Simulation summary

| formula | symmetry | case | method | result |
|---|---|---|---|---|
| LiCo2O4 | Fd-3m | neutral Co-on-Li antisite, 28-atom cell | BEEF-vdW | DOS within ~0.4 eV of EF 0.749 states/eV per atom; spin polarization around the Fermi energy -42.86 %; cell spin magnetic moment 5.947 Bohr magnetons; largest local magnetic moment (spin contribution) 2.502 Bohr magnetons |
| AgCr4MnSe8 | I-4m2 | Cl substituting for Se (next to 3 Cr and 1 Mn), 1 in 16 | TM | DOS within ~0.4 eV of EF 0.208 states/eV per atom; spin polarization around the Fermi energy 85.17 %; cell spin magnetic moment 33 Bohr magnetons; largest local magnetic moment (spin contribution) 4.281 Bohr magnetons |
| LTO lanthanum cuprate | - | Co_Cu center, substituted fraction x = 1/4 | DFT-PBEsol | DOS within ~0.4 eV of EF 0.219 states/eV per atom; spin polarization around the Fermi energy -31.80 %; cell spin magnetic moment 1.717 Bohr magnetons; largest local magnetic moment (spin contribution) 1.691 Bohr magnetons |
| ThCr2Si2-type LaCo₂Si₂ | - | - | OFR2 | DOS within ~0.4 eV of EF 0.759 states/eV per atom |